ScHfN2 (R-3m), neutral Hf-on-Sc antisite, 28-atom cell, from the pure elements; HSE06 (remark: doubtful: it includes the strain energy of another functional's geometry); E_f: 0.77 eV
Cd2HgTe3 (P3m1, No. 156), neutral V_Cd (site 4 of 4), pure-element reservoirs, 36-atom supercell; vdW-DF3-opt2 (remark: doubtful: it includes the strain energy of another functional's geometry); E_f: 2.19 eV
Al8N7P (Cm, No. 8), neutral V_N (site 1 of 7), pure-element reservoirs, 32-atom supercell; PBEsol; E_f: 5.01 eV
MnCo6P4 (P-6m2, No. 187), neutral V_P (6-fold site), pure-element reservoirs, 33-atom supercell; r2SCAN; E_f: 2.62 eV